TaNi9Al2 [P4/mmm, no. 123]
functional: DFT-r2SCAN
magnetisation: 0.067 T
spin polarisation at Fermi level: -76 %

Ra2LuPuO6 [Fm-3m, no. 225]
functional: r2SCAN+U
largest spin moment within a sphere: 2.77 μB

FrRbAu2 [Amm2]
functional: r2SCAN+SOC
valence spin splitting: 240 meV
conduction spin splitting: 39 meV

CaPtCu [Imma, no. 74]
functional: DFT-r2SCAN
quadrupole coupling size (Cu): 31.9 MHz
highest NQR line (Cu): 17.5 MHz

CoPdTeO6 [P-31c, no. 163]
functional: r2SCAN+U
electron mass (in the ab plane): 2.2 m_e
electron mass (along c): 4.7 m_e

(ClO2)BF4 [Cc, no. 9]
functional: r2SCAN+rVV10
electron density of states mass: 7.1 m_e
effective density of conduction states at 300 K: 4.8e+20 per cm³
distance to the next conduction band: 0.00 eV
hole mass: 32 m_e
hole density of states mass: 21 m_e
effective density of valence states at 300 K: 2.4e+21 per cm³

Mn3FeTe6 [R3, no. 146]
functional: DFT-r2SCAN
elastic constant (C11): 77.8 GPa
elastic constant (C12): 31.3 GPa
elastic constant (C13): 34.3 GPa
elastic constant (C33): 62.0 GPa
elastic constant (C44): 21.2 GPa
elastic constant (C14): -2.2 GPa

C14H14CdO8 [P-1]
functional: r2SCAN+rVV10
calculated least direct gap: 3.22 eV